r²SCAN run on tetragonal Mo2B (I4/mcm), (310) surface finished: specific surface energy = 3.3 J m-2